Simulation summary

HSE06 predicts that the Si-Ta pair (Si_Hf–Ta_Hf) in baddeleyite-type hafnium dioxide (charge 0, spin 1/2, about C1 symmetry, nucleus: Si with 3 O at 1.67 to 1.70 Å, part of the defect and with the most spin) has a Voronoi spin population of the atom of 0.605 electrons, a s-projected spin magnetization within the atom's PAW sphere of 0.183 electrons, a PAW-sphere p spin population of the atom of 0.173 electrons and a d-projected spin magnetization within the atom's PAW sphere of 0.007 electrons.
PBEsol on HSE06 geometries gives the Mg-P pair (Mg_Si–P_C) in 4H-carborundum (4H polytype, charge +2, spin 3/2, on the quasi-cubic site of C and the quasi-cubic site of Si, about C3v symmetry, nucleus: P with 3 Si at 2.17 Å and 1 Mg at 2.39 Å, part of the defect, 3.18 Å from the atom with the most spin) a Voronoi spin population of the atom of 0.199 electrons.